DFT results

compound	case	method	remark	stacking energy (enthalpy) relative to AbA BcB [meV per unit cell]	interlayer spacing d (between the facing atomic planes) [Å]
bilayer of MoSSe (Se-Mo-S from the bottom) on MoSSe (S-Mo-Se from the bottom) in AbA AbA stacking	8 GPa out-of-plane compression, bottom-to-top site notation, anions capitalized	DFT-LDA	not checked against measurements	339.33	3.231